| Compound | System | Functional | Remark | Reaction energy from the separated reactants to the separated products [eV] |
|---|---|---|---|---|
| a-HfO2 with an OH site density of 6.7 sites/nm² | reaction [C3H3N2]H* + HfCl4 → [C3H3N2]HfCl3* + HCl at a full inhibitor layer of imidazole (bound by imidazole + OH* → C3H3N2* + H2O; 3.3 per nm²), 1.19 nm² cell | r²SCAN+rVV10 | not checked against measurements; one patch of a glass that a learned potential made | -0.71 |